| crystal | system | functional | remark | result |
|---|---|---|---|---|
| shorted MIM structure with TiN(001) plates and a (001)-oriented P4mm PbZr0.5Ti0.5O3 insulator | 16 cation planes thick, ending in (Zr,Ti)O2 below and PbO above, ordered alloy, rock-salt TiN strained to fit the film, abrupt single-domain model, polarized away from the top interface | TASK on r2SCAN+rVV10 geometries | the same calculation in HSE06 missed its lab check; the electrode is strained by up to 5.5%; sensitive to spin; carriers spilled into the film in r2SCAN+rVV10, so barriers and fields reflect a pinned band edge, not the interface; electrons in the film probably pin an interface's barrier | electron injection barrier at the electrode from which the polarization points away 0.06 eV; conduction-band offset from the electrode Fermi level (P toward the interface) -0.23 eV; hole Schottky barrier height with polarization pointing away from the interface 3.34 eV; φBp at the interface where P points from the film into the electrode 3.64 eV |
| a-GaZnO (Ga:Zn = 1:1) | O atom (of a hydroxyl; neighbours Ga at 1.88 Å (which has 5 O), Zn at 2.02 Å (4 O); H at 0.994 Å; 0.99 Å from the defect) at interstitial H (charge +1; as a hydroxyl; nearest metals Zn at 2.2 Å, Ga at 2.3 Å, Zn at 2.4 Å, Zn at 2.6 Å and Ga at 2.6 Å), broadened by 1 eV, energy scale aligned to the experimental peak of ZnO | r2SCAN with a full core hole | such values missed their lab check; a learned potential made the glass | O K-edge absorption threshold (taken at a cross-section of 0.25 Mb) 533.83 eV; absorption-weighted mean photon energy ⟨E⟩ at the O K edge from 528 to 548 eV 539.43 eV; X-ray energy at which the O K-edge absorption has its only peak 538.7 eV |